Task: estimate the r2SCAN+D4 result for C12H12O4 (C2/m).
Answer: calculated E_gap 4.76 eV

Task: estimate the rSCAN result for Mn2NiAl3 (No. 123).
Answer: calculated E_gap 0.00 eV

Task: estimate the HSE06 result for Sb2GaP3 (Immm).
Answer: calculated E_gap 0.00 eV

Q: What does PBEsol0 give for In2AlGaSe6 (No. 1) (uniaxial strain ∥ [001]: +1.5%)?
A: The calculated E_gap is 2.54 eV.

Q: What does HSE06 give for Ta3NbRu2 (No. 6)?
A: The calculated E_gap is 0.00 eV.

Q: What does evGW0@r2SCAN give for SiSn (No. 216) (biaxially strained by -0.75% in the (111) plane)?
A: The calculated E_gap is 1.03 eV.

Task: estimate the LDA result for InNbS3 (P21/m) (on the lattice of AuNbS3).
Answer: calculated E_gap 0.00 eV

Q: What does r2SCAN+D3(BJ) give for C5H4N2O3S2 (No. 2)?
A: The calculated E_gap is 2.33 eV.